DFT results

Formula; Symmetry; Theory; Poisson's ratio (Voigt–Reuss–Hill average); Longitudinal acoustic velocity (polycrystalline average) [km s⁻¹]; Polycrystalline transverse sound velocity [km s⁻¹]; Debye temperature from elastic constants [K]
TaNbMo2; Cmm2; PBEsol; 0.338; 5.422; 2.680; 352.8